First-principles data

NaBiS2 [R-3m], (11-20) surface, 16.1 Å film by PBEsol => mean distance to the nearest neighbour 2.692 Å, distance between the film's outermost nuclei 14.02 Å, shortest distance between two atoms 2.583 Å
RuNiSi2 [P4/mmm, tetragonal], (1 1 0) face, 8.2 Å slab by PBEsol => mean distance to the nearest neighbour 2.411 Å, distance between the film's outermost nuclei 6.283 Å, shortest distance between two atoms 2.352 Å
FeSi-type PtGa, (0 0 1) face, 5.0 Å slab by PBE => mean distance to the nearest neighbour 2.526 Å, distance between the film's outermost nuclei 3.127 Å, shortest distance between two atoms 2.504 Å
TiPt, film with its surfaces parallel to the (100) planes, approximately 9 Å thick, with Pd on the outermost Pt sites by PBE => mean distance to the nearest neighbour 2.696 Å, height between the outermost atoms 7.342 Å, distance from a replaced site to the nearest atom of the rest of the film 2.694 Å
Ta3CN2 [Amm2], (010) surface, 13.5 Å film by PBEsol => mean distance to the nearest neighbour 2.052 Å, distance between the film's outermost nuclei 12.63 Å, shortest distance between two atoms 1.961 Å
thortveitite-type magnesium pyroarsenate, (1 1 0) face, 10.3 Å slab by PBE => mean distance to the nearest neighbour 1.773 Å, distance between the film's outermost nuclei 9.609 Å, shortest distance between two atoms 1.697 Å
ε-FeSi-type nickel monosilicide, (1 1 0) face, 9.5 Å slab by PBEsol => mean distance to the nearest neighbour 2.295 Å, distance between the film's outermost nuclei 9.012 Å, shortest distance between two atoms 2.249 Å
GaAlN2 [P3m1, trigonal], (11-20) face, 7.9 Å slab by PBE => mean distance to the nearest neighbour 1.871 Å, distance between the film's outermost nuclei 6.463 Å, shortest distance between two atoms 1.802 Å